Simulation summary

wurtzite ZnO in P63mc, Ag–vacancy defect pair (Ag(Zn)–Vac(Zn)), charge +1, spin 1, about C1 symmetry, nucleus: O with 3 Zn at 2.01 Å, with the most spin; PBEsol on HSE06 geometries (remark: the ground state is unsure); isotropic ¹⁷O hyperfine coupling a -8.26 MHz; axial ¹⁷O hyperfine coupling b (A∥ = a + 2b) -25.2 MHz; quadrupole coupling eQVzz/h of ¹⁷O -2.59 MHz; net spin on the atom (in its Voronoi cell) 0.403 electrons
perovskite SrZrO3 with 2 interstitial H and 1 Sr vacancy in 8 formula units, lowest arrangement found, stress-free, space group Pm; r2SCAN+rVV10 (remark: not checked against measurements); share of O in the valence band edge 0.96; share of Zr in the conduction band edge 0.84; share of Sr in the conduction band edge 0.10; share of O in the conduction band edge 0.06
(110) face of InP with no adsorbed species, recoil ejection of P from the surface, kick 25° from the outward normal at a random open azimuth to the P atom, which has 3 P-In bonds to the surface and lies 0.01 Å below the highest atom, 1.47 nm² cell at 0 K; PBEsol on r2SCAN geometries (remark: not checked against measurements); frozen-atom removal energy (to take neutral P far away with every atom frozen) 5.66 eV
hexagonal GeO2, substitutional Mg impurity at the Ge site, net spin 0 μB at charge 0 and 1 μB at charge -1, in a metastable form at charge -1; HSE06 (remark: it has rearranged away from the named sites; such values missed their lab check); relaxation energy (charge 0, from the geometry of charge -1) 2.40 eV
bulk diffusion of oxygen in bcc niobium; RPBE (remark: the same calculation in r2SCAN missed its lab check); migration barrier of the interstitial O 0.93 eV
a Ga vacancy near the interface of SiO2 on GaN(1-100), 1.5 Å into the GaN from interface 2, at a site bonded to 4 N; HISS (remark: one site in one model; shallow levels aren't counted; the defect moves or rebonds away from this site); stable charge with the Fermi level at the VBM of GaN 3 e; stable charge with the Fermi level at the CBM of GaN -3 e
tetragonal (P42/nmc) Hf0.5Zr0.5O2 co-doped with La on 12.5% and Ti on 6.25% of the cation sites, with compensating vacancies on 3.12% of the O sites, stress-free, one quasi-random Hf13Zr13La4Ti2O62 cell; HSE06 (remark: not checked against measurements; the tetragonal cell is distorted, and is tetragonal only on average); calculated band gap (counting any defect levels) 4.98 eV
amorphous InGaZnO4 with 6.9 OH per nm², band of the Ga-O stretch of O bonded to Ga and Si (mixed with the antisymmetric Si-Cl stretch of Cl bonded to Si; one mode per cell) at the reacting site before the step O-H* + O-Si(SiCl3)Cl2* → (O)2Si(SiCl3)Cl* + HCl (earlier: Si2Cl6 binds at O-H and loses Cl as HCl; SiCl3 = trichlorosilyl), 1.2 nm² cell; GGA-PBEsol (remark: one small patch, and a learned potential made the glass); mean length of the stretching bonds 1.809 Å
O vacancy near the interface of HfO2 on SiO2 on Si(110), 4.8 Å into the amorphous HfO2 from interface 2, the first interface of SiO2 with HfO2, total charge +1, reaction: H in the O vacancy → the vacancy + H on a nearby anion; r2SCAN + transition-state theory with a kT/h prefactor (remark: one path at one site in one model; not checked against measurements); log10 of the zero-point-corrected forward rate per second (at 125 °C) -22.8; log10 of the zero-point-corrected forward rate per second (at 400 °C) -8.0
gaseous WSF2, name: difluorosulfidotungsten; binary-encounter-Bethe (BEB) theory on G0W0 levels//ωB97X-D3(BJ) (remark: not checked against measurements); total electron-impact ionization cross section at 10 eV 0.268 Å²; total electron-impact ionization cross section at 12 eV 0.812 Å²; total electron-impact ionization cross section at 15 eV 2.17 Å²; total electron-impact ionization cross section at 20 eV 4.40 Å²; total electron-impact ionization cross section at 30 eV 7.65 Å²; total electron-impact ionization cross section at 50 eV 10.2 Å²
gallium zinc oxide (amorphous, 2 Ga per 1 Zn), metal with a share of the trapped electrons at an O vacancy (charge 0); HSE06 ΔSCF on r2SCAN geometries (remark: not checked against measurements; a learned potential made the glass; some sites include a lasting rearrangement of the glass); core-level Zn 2p binding-energy shift (relative to its element's mean in the defect-free film, mean over 9 sites where that is Zn) 0.28 eV; core-level Zn 2p binding-energy shift (relative to its element's mean in the defect-free film, lowest of 9 sites where that is Zn) -0.05 eV; core-level Zn 2p binding-energy shift (relative to its element's mean in the defect-free film, highest of 9 sites where that is Zn) 0.74 eV; scatter (1σ) of the core-level Zn 2p binding-energy shift (over 9 sites where that is Zn) 0.27 eV
ordered Hf0.5Zr0.5O2 in Pc, F–H defect pair (F(O)–H(i)), on the O site with 1 Hf + 2 Zr neighbours at a mean 2.11 Å, net spin 1 μB at charge +1 and 0 μB at charge 0, in a metastable form at charge +1; r²SCAN (remark: one charge is never the lowest (negative U); the host also self-traps holes; such energies were too low in their lab check); vertical photoionization energy (hole release from charge +1) 3.03 eV
cuprite Cu2O, substitutional Re impurity at the Cu site; HSE06; distance from the Re atom to its nearest neighbour, O (charge +1) 2.00 Å; displacement of the Re atom from the lattice site (charge +1) 0.00 Å; distance from the Re atom to its nearest neighbour, O (charge 0) 2.01 Å; displacement of the Re atom from the lattice site (charge 0) 0.00 Å; distance from the Re atom to its nearest neighbour, O (charge -1) 2.00 Å; displacement of the Re atom from the lattice site (charge -1) 0.21 Å
W2C in P-31m, dissolved Ta, rich limits set by the pure elements or spontaneous vacancies, ignoring other compounds; RPBE on r2SCAN geometries (remark: the same calculation in r2SCAN missed its lab check); equilibrium activation energy of diffusion by W vacancies, from its most stable site (W-rich) 4.39 eV; equilibrium activation energy of diffusion by W vacancies, from its most stable site (C-rich) 4.34 eV
single chlorine atom on the (211) face of molybdenum; transition-state theory on r2SCAN+rVV10 (remark: this method missed its lab check on barriers; the slab's magnetism may be an artefact); rate per path of hopping in the second easiest direction (25 °C) 13 s⁻¹; rate per path of hopping in the second easiest direction (100 °C) 2900 s⁻¹; rate per path of hopping in the second easiest direction (250 °C) 1.3e+06 s⁻¹; rate per path of hopping in the second easiest direction (400 °C) 4e+07 s⁻¹
indium gallium oxide (amorphous, 2 In per 1 Ga), O atom (neighbours Ga at 1.91 Å (which has 5 O), In at 2.06 Å (6 O), In at 2.14 Å (6 O)), defect-free, quenched sample 7, 1 eV broadening, energy scale calibrated to ZnO's measured peak; r2SCAN with half a core hole (remark: such values missed their lab check; a learned potential made the glass); onset of the O K-edge absorption (where the cross-section reaches 0.25 Mb) 531.78 eV; centroid of the O K-edge absorption (over 528 to 548 eV) 538.73 eV; peak energy of the O K-edge absorption (1st of 3 peaks) 533.8 eV; peak energy of the O K-edge absorption (2nd of 3 peaks) 535.8 eV; peak energy of the O K-edge absorption (3rd of 3 peaks) 540.1 eV
bare α-Al2O3 (1-102) substrate, surface O atom (bonded to H and 3 Al; donating an H bond to F; 0.2 Å above the adsorbate-free surface's top heavy atom) beside reacted HF (split into F (on Al) and H (on O)), coverage 0.82 per nm²; HSE06 ΔSCF on r2SCAN+rVV10 geometries (remark: its lab check passed, but had no case like this; other products may be lower); core-level O 1s binding energy (from the vacuum level of the adsorbate-free surface, calibrated to one measured line) 537.88 eV; core-level O 1s binding-energy shift (relative to the substrate's own line) 1.98 eV
protolysis of Al(CH3CH(CH3)O)(CH3)2 by HI in the gas phase, giving Al(CH3CH(CH3)O)(CH3)I and CH4; ωB97M-V//ωB97X-D3(BJ); Eckart tunneling factor at the highest transition state (100 °C) 1.3; Eckart tunneling factor at the highest transition state (200 °C) 1.2; Eckart tunneling factor at the highest transition state (300 °C) 1.1; Eckart tunneling factor at the highest transition state (400 °C) 1.1
zinc-blende GaP in F-43m, N on P's site next to Si on Ga's site, charge 0, spin 1/2, about Cs symmetry, nucleus: Ga with 4 P at 2.35 to 2.42 Å, 4.08 Å from the atom with the most spin; r2SCAN on HSE06 geometries (remark: probably depends on the cell's size); net spin on the atom (in its Voronoi cell) 0.013 electrons
hydroxylated α-cristobalite SiO2(101) (single silanols, 4.9 OH/nm²), surface O atom (bonded to Si, and to Ta of the adsorbate; 0.1 Å above the adsorbate-free surface's top heavy atom) beside the adsorbed product of the step O-Ta(NMe2)4* + O3 → O-Ta(NMe2)3(NMeCH2-OOOH)* (earlier: Ta(NMe2)5 binds at O-H and loses NMe2 as HNMe2), coverage 0.61 per nm²; r2SCAN+rVV10 (remark: the product may have lower forms); bond length O-Si 1.59 Å; bond length O-Ta (to the adsorbate) 1.99 Å
indium zinc oxide (amorphous, 2 In per 1 Zn), O atom (of a hydroxyl; neighbours In at 2.08 Å (which has 5 O), In at 2.10 Å (5 O); H at 0.997 Å; 1.0 Å from the defect) at interstitial H (charge +1; as a hydroxyl; nearest metals Zn at 2.5 Å, In at 2.6 Å, In at 2.7 Å, In at 3.1 Å and Zn at 3.1 Å); r²SCAN (remark: not checked against measurements; a learned potential made the glass; includes a lasting rearrangement of the glass; without the cell's charged background, about 0.2 eV higher per unit of positive charge; with the core hole its sign may differ); initial-state O 1s binding-energy shift (relative to its element's mean in the defect-free film) 0.32 eV; initial-state O 1s binding-energy shift (relative to the same atom without the defect) 0.50 eV
W(110) (clean surface), surface W atom (bonded to H and 10 W, and to B of the adsorbate; level with the adsorbate-free surface's top heavy atom; one of 2 alike) beside the adsorbed product of the step B2H6 → H* + B2H5* (B2H6 dissociates at its B-H bond), coverage 0.88 per nm²; r2SCAN ΔSCF on r2SCAN+rVV10 geometries (remark: its lab check passed, but had no case like this; the product may have lower forms); core-level W 4f7/2 binding energy (from the Fermi level, calibrated to one measured line) 31.18 eV; core-level W 4f7/2 binding-energy shift (relative to the substrate's own line) -0.21 eV; initial-state part of the W 4f7/2 shift (relative to the substrate's own line) -0.10 eV; final-state (screening) part of the W 4f7/2 shift (relative to the substrate's own line) -0.11 eV
dissociation of adsorbed SiH3N(CH3)2 into adsorbed SiH2N(CH3)2 and H on Ni/Si-terminated NiSi(111) with 7.8 preadsorbed Ni atoms per nm², 1.16 nm² cell; rev-vdW-DF2 (remark: this method missed its lab check on clean surfaces' barriers; an adsorbed state may be short-lived; it may split as it lands); activation barrier from the adsorbed reactant 0.02 eV
a-In–Ga–Zn–O with cation ratio In:Ga:Zn = 1:3:6, Ga atom (bonded to 4 O; 3.59 Å from the defect) at an O vacancy (charge 0; the missing O was bonded to 4 Zn; nearest metals Zn at 1.6 Å, Zn at 1.8 Å, Zn at 1.8 Å, Zn at 2.9 Å and Zn at 3.1 Å); r²SCAN (remark: such values missed their lab check; a learned potential made the glass); quadrupole coupling C_Q of ⁷¹Ga 16.7 MHz; field-gradient asymmetry η 0.41
gas-phase formation of HfH4 and SiH3I from HfH3I and SiH4 via ligand exchange; collision-limit rate theory on ωB97M-V//ωB97X-D3(BJ) (remark: not checked against measurements; no saddle was found, and the real rate may be far lower); log10 of an upper bound on the reaction probability per collision (100 °C, high-pressure limit) -17.8; log10 of an upper bound on the reaction probability per collision (200 °C, high-pressure limit) -14.1; log10 of an upper bound on the reaction probability per collision (300 °C, high-pressure limit) -11.7; log10 of an upper bound on the reaction probability per collision (400 °C, high-pressure limit) -10.0
Pca2_1 ZrO2 (100) slab in vacuum (6 cation layers), polar axis c, 1×2 cell, bare, doped with 2 Sm for Zr and 1 O vacancy per 51 Å² cell, dopants in the middle layers; r2SCAN+rVV10 (remark: not checked against measurements; the doped film is only metastable); mean effective coordination number of Sm 6.1; mean bond length of Sm 2.298 Å; mean Bader charge of Sm 2.10 e; shortest distance from Sm to Sm 3.68 Å; shortest distance from Sm to O vacancy 2.03 Å; mean change in the bond vectors far from the dopants 0.13 Å
Sb substituting for one Si atom in the top layer of Si/Ti-terminated Ti5Si3(0001); RPBE on rescaled rev-vdW-DF2 geometries (remark: the same calculation in rev-vdW-DF2 missed its lab check on pure metals); substitution energy (Sb taken from gaseous SbH3 minus 3/2 H2, Si returned to solid Si) -1.53 eV; segregation energy (from the like site 5.1 Å deep, negative if this site is favored) -1.59 eV
Si(100)-(2×1):F with one F on each dimer atom, etch step (*Si)2(*SiF)SiF + HF(g) → (*Si)2SiF2 + *SiHF (HF breaking the Si-Si dimer bond), 1.18 nm² cell; ωB97M-V//r2SCAN+rVV10 (remark: r2SCAN+rVV10 missed its lab check on barriers); activation barrier (from the adsorbed state) 1.67 eV
reaction Al(N(CH3)2)2* + CuI* → Al(N(CH3)2)2I* + Cu* on Al/Cu-terminated θ-CuAl2(101); rev-vdW-DF2 (remark: this method puts whole depositions too far uphill); reaction energy (each species adsorbed separately) -0.32 eV
amorphous Si3N4 with 4.3 NH2 and 4.3 NH per nm², etch step (*N)2(*NH)Si(OH) + H2O(g) → (*N)2Si(OH)2···*NH2 (H2O adding across the Si-N back bond (to *NH), with a neighbouring group of the surface as the proton's relay), at the Si that starts bonded to O at 1.64, N at 1.71, N at 1.79 and N at 1.86 Å, 1.16 nm² cell; r2SCAN+rVV10 (remark: not checked against measurements; one patch of a glass that a learned potential made; one site of one small amorphous model; the surface is metastable, as it has a lower form); adsorption energy before reaction (negative if bound) -0.76 eV
indium zinc oxide (amorphous, 5 In per 1 Zn), O atom (bonded to 4 In at 2.10 to 2.31 Å), defect-free, quenched sample 6; HSE06 on r2SCAN geometries (remark: such values missed their lab check; a learned potential made the glass); quadrupole coupling C_Q of ¹⁷O -2.17 MHz
cubic RuAl intermetallic in Pm-3m, random distribution of Si on the Al sublattice, 25.0 per 100 lattice sites, or 50% of the Al sites; GGA-PBEsol; typical distance from Al to the nearest Al 2.89 Å; typical distance from Al to the nearest Si 2.91 Å; typical distance from Al to the nearest Ru 2.53 Å; typical distance from Si to the nearest Si 2.96 Å; typical distance from Si to the nearest Ru 2.47 Å; typical distance from Ru to the nearest Ru 2.86 Å